Calculated properties

| formula | space group | case | theory | remark | result |
|---|---|---|---|---|---|
| CdPb3Se2Te2 | R3m | +2.25% shear deformation between [11-20] and [1-100] | PBE | doubtful | mean electron effective mass 0.18 m_e |
| Zr2HfN3 | P-3m1 | - | PET-OMat-S (machine-learned potential) | without LO-TO splitting | highest zone-center phonon frequency 625 cm-1 |